Calculated properties

| Crystal | System | Theory | Remark | Electron Schottky barrier shift (positive if the effective work function rises) [eV] |
|---|---|---|---|---|
| Al on Ta's site in a stack of amorphous Ta2O5 between TiN(001) electrodes with 5.2 more O per nm² | 2.8 Å from the electrode's outer plane at interface 1, at a site bonded to 1 N + 6 O, 8.6×10¹³ per cm² | LAK | one site in one model; includes a wider rearrangement of the stack; only its sign was checked against measurements | 0.00 |
| interstitial F in a stack of amorphous ZrO₂ between TiN(001) electrodes with 5.2 extra O per nm² | separation of 2.4 Å from the electrode's top atomic plane facing interface 1, areal concentration 8.6×10¹³ cm⁻² | DFT (r2SCAN) | one site in one model; only metastable here; includes a wider rearrangement of the stack; another form of the defect shifts it differently; only its sign was checked against measurements | 0.19 |